First-principles data

Task: estimate the HSE06 result for Mn on the Ti site in ordered inverse spinel TiMg2O4 (1 of 4 replaced).
Answer: theoretical largest energy gap near the Fermi level 4.220 eV, theoretical energy gap between occupied and unoccupied states 4.220 eV, net spin magnetisation per cell 3 μ_B and largest single-site spin moment (m_max) 2.986 μ_B

Q: What does MS-B86bl give for BaAg2GaGe (space group P4/nmm)?
A: The density of states within about 0.4 eV of the Fermi energy is 0.529 states/eV per atom.

Q: What does r2SCAN give for a neutral Cu-on-Ga antisite defect in GaCu2Mn (space group P4/mmm, no. 123) (32-atom supercell, referenced to the pure elements)?
A: The formation enthalpy is 0.58 eV.

Task: estimate the PBEsol+DMFT result for Sc on the vanadium site (next to 4 Se and 2 Te) in V2Mo2Se7Te (space group Cm, no. 8) (1 of 4 replaced).
Answer: maximum dynamically screened moment of a d shell in the paramagnetic state 0.841 μ_B and largest instantaneous d-shell magnetic moment 2.006 μ_B

Task: estimate the PBEsol+U+SOC result for Se substituting for Ga in wurtzite GaN (space group P63mc) (1 in 18).
Answer: theoretical energy gap between occupied and unoccupied states 0.083 eV

Task: estimate the HSE06 result for Zr on the Th site (8-fold site) in Pb3Th5 (space group P63/mcm, no. 193) (1 of 20 replaced).
Answer: density of states within about 0.4 eV of the Fermi energy 0.547 states/eV per atom

Task: estimate the r2SCAN result for Zn on the Cd site (site 4 of 6) in HgCd6S4Se3 (space group R3m, no. 160) (1 of 18 replaced).
Answer: unit-cell parameter a 4.223 Å, c-axis lattice parameter 72.37 Å, average of the 4 shortest interatomic distances from the doping site 2.434 Å and atomic volume change ΔΩ/Ω_0 -1.140 %

Task: estimate the LDA result for NiCo2TiSi5 (space group P3m1, no. 156).
Answer: density of states within about 0.4 eV of the Fermi energy 0.417 states/eV per atom

Task: estimate the PBEsol result for ZnPd9Zr2 (space group P4/mmm, no. 123).
Answer: density of states within about 0.4 eV of the Fermi energy 0.534 states/eV per atom

Q: What does PBEsol give for a neutral Pt-on-Fe antisite defect (site 3 of 3) in PtCoFe14 (space group Pm-3m, no. 221) (32-atom supercell, referenced to the pure elements)?
A: The formation enthalpy is -0.06 eV.

Q: What does HSE06 give for Pb on the In site in InMg7 (space group Fm-3m, no. 225) (1 of 8 replaced)?
A: The density of states within about 0.4 eV of the Fermi energy is 0.364 states/eV per atom.

Q: What does LAK give for the (001) surface plane of Mg2BN2Br (space group C2/c, no. 15) (slab thickness = 12.2 Å)?
A: The electron affinity χ is 2.40 eV.